1. monoclinic Ga$_2$S$_3$ [#9]: M11 calculated electronic band gap 7.83 eV [experimental value: band gap = 2.8 eV]